| Crystal | System | Method | Remark | Final-state Bader charge of O, including the core-hole charge [e] | Bader electrons gained by the adsorbate upon core-hole creation (overestimates the charge transfer) |
|---|---|---|---|---|---|
| aminated monoclinic HfO2(001), with 3.8 bridging NH2 and 3.8 bridging OH per nm² | O atom (in HO2; bonded to H and O; donating an H bond to O) of reacted O3 (split into HO2 (with H from the slab, on Hf) and H2NO (with NH2 from the slab, with no bond to the surface)), coverage 0.95 per nm² | r2SCAN on r2SCAN+rVV10 geometries | the surface is metastable, as it has a lower form; other products may be lower; less sure, as electrons probably drifted into a level that the hole pulls down | -0.36 | 0.34 |